Compound  System  Method  Largest wavenumber from the one-atom partial Hessian (rest of the lattice frozen) [cm⁻¹]  Single-atom vibrational frequency along the axis of intermediate stiffness with all other atoms frozen [cm⁻¹]  ν̃_E (softest axis, all other atoms fixed) [cm⁻¹]
4H-SiC  boron at the carbon position complexed with phosphorus at the silicon position, 4H polytype, charge 0, C3v symmetry, atom: the defect's B, with 1 P and 3 Si as neighbours  r²SCAN  820  793  790